Computed values

Formula	Symmetry	Case	Theory	Remark	Result
CoNiBeSi	P2₁, No. 4	-	DFT-r2SCAN	-	site magnetic moment (max.) 0.93 μB; saturation magnetisation μ_0M_s 0.30 T; Fermi-level spin polarization magnitude 15 %; energy advantage of parallel spin alignment over the best alternative arrangement 20 meV per magnetic atom
Ca₂Mg(CN₂)₃	R3̄c, No. 167	-	r²SCAN+rVV10	-	net spin moment 0.00 Bohr magnetons per atom
Ho3Th2Pa3O16	Im-3m	-	DFT-HSE06	-	formation energy -3.91 eV per atom
H2SiCO	Cmc21	gap: G0W0, wavelength: 193, thickness: 500	r²SCAN+rVV10	-	calculated Kane energy parameter of the lowest vertical band-to-band transition 0.64 eV
CsNiO₂	I4̄2d, No. 122	-	r²SCAN+U	-	volume per atom 17.6 Å^3/atom
BaGdNi₄Si₄	P4/mmm, No. 123	-	DFT-r2SCAN	-	density ρ 6.24 g cm⁻³; signed distance to the hull of all other phases (positive above) 59 meV per atom; cohesive energy 4.99 eV per atom; density of states at the Fermi energy 0.56 per eV per atom
LaLu(BO₃)₂	P2₁/m, No. 11	(101̄)-oriented surface	DFT-r2SCAN	-	γ_surf 0.81 J/m²
CH₃NH₃InGe₂Cl₆	P1, No. 1	-	r²SCAN+rVV10	-	density ρ 2.61 g cm⁻³; signed distance to the hull of all other phases (positive above) 84 meV per atom; cohesive energy 3.37 eV per atom
ordered Ge₀.₈₇₅Si₀.₁₂₅O₂	Cmmm, No. 65	-	G0W0 with spin-orbit coupling	-	calculated band-gap energy 4.88 eV
Ta₄Ni₃P₄	Pm, No. 6	-	DFT-r2SCAN	-	formation energy -0.82 eV per atom
Sn₁₂Ge₁₁TeO₄₈	P2/m, No. 10	-	DFT-r2SCAN	or more	effective hole mass m_h* along the direction of largest mass 50 mₑ
LaRuOsSi2	P4/nmm	(103) surface	DFT-r2SCAN	-	γ_surf 1.59 J/m²
Ni3Pt4Al	P4/mmm	-	DFT-r2SCAN	-	density ρ 15.32 g cm⁻³; cohesive energy 5.41 eV per atom
Zr₄Si₅Se₃	P4mm, No. 99	-	DFT-r2SCAN	-	net spin moment 0.00 Bohr magnetons per atom
Ta6In3C4	R-3m	-	DFT-r2SCAN	-	volume per atom 15.3 Å^3/atom
Ti₄CuGa₇Al₄	Immm, No. 71	(112)-oriented surface	DFT-r2SCAN	-	γ_surf 1.38 J/m²